Li–Ag pair (neutral atoms, isolated), lowest electronic state found, head-on collision, by centre-of-mass energy | scalar-relativistic PBE0 (remark: not checked against measurements) | internuclear separation at closest approach for E = 1 eV 1.601 angstrom | internuclear separation at closest approach for E = 3 eV 1.455 angstrom | internuclear separation at closest approach for E = 10 eV 1.216 angstrom | internuclear separation at closest approach for E = 30 eV 0.979 angstrom | internuclear separation at closest approach for E = 100 eV 0.721 angstrom | internuclear separation at closest approach for E = 300 eV 0.506 angstrom
α-cristobalite SiO2(101) with 4.9 preadsorbed F and 1.2 subsequently adsorbed HF per square nanometer, 1.63 nm² cell | r2SCAN+rVV10 (remark: a rebuilt layer, which a real surface needn't reach) | mean net atomic charge (Bader) of added F with 1 Si neighbors -0.87 e | d(F-Si), mean for added F bonded to 1 Si 1.573 angstrom